Simulation summary

Q: What does PBE, unrelaxed give for Mn2VO5 [C2/c]?
A: The mean altermagnetic band splitting calculated with PBE is 0.053 eV, the maximal altermagnetic spin-splitting energy at the GGA-PBE level is 0.22 eV and the maximum local magnetic moment (PBE) is 3.88 μB.

Q: What does r²SCAN+U give for monoclinic KFeMoF6 (potassium iron molybdenum fluoride) [Cm]?
A: The largest atomic magnetic moment is 3.46 μB, the magnetization is 0.00 T and the ferromagnetic stabilization energy relative to the lowest competing magnetic order is -3 meV per magnetic atom.

Q: What does r²SCAN+rVV10 give for trigonal AuSbTe [P-3m1]?
A: The bulk modulus B is 68 GPa.

Task: estimate the r2SCAN result for tetragonal La2HgGe2 (lanthanum mercury germanide) [P4/mbm].
Answer: enthalpy of formation -0.8 eV atom⁻¹

Q: What does QSGW give for β-B2O3 [Cmc21]?
A: The minimum vertical gap Eg,dir in qsGW is 13.75 eV.

Q: What does r2SCAN give for monoclinic LiAgF4 (lithium silver fluoride) [C2/m]?
A: The density is 4.32 g/cm^3 and the energy of cohesion is 3.21 eV atom⁻¹.

Q: What does r2SCAN give for orthorhombic ScCoGe (scandium cobalt germanide) [Pnma]?
A: The atomic volume is 15 Å³/atom.

Task: estimate the r2SCAN result for Fe3Cr5S12 [P3].
Answer: enthalpy of formation -0.8 eV atom⁻¹

Q: What does a study of an altermagnet's splitting in HSE06 (with r²SCAN+U+rVV10's k-mesh correction) give for orthorhombic MnSnCl4 (manganese tin chloride) [Fdd2]?
A: The HSE06-calculated average altermagnetic (AM) splitting of opposite-spin bands is 0.030 eV.

Q: What does PBE give for hexagonal GdSiB [P-6m2]?
A: The calculated VBM–CBM gap is 0.0 eV.

Q: What does r²SCAN+rVV10 give for rhombohedral TlCu3S8 (thallium copper sulfide) [R-3]?
A: The magnetic moment per atom is 0.0 μ_B/atom.

Task: estimate the r²SCAN+U result for EuCrO3 [Pnma].
Answer: atomic volume 11 Å³/atom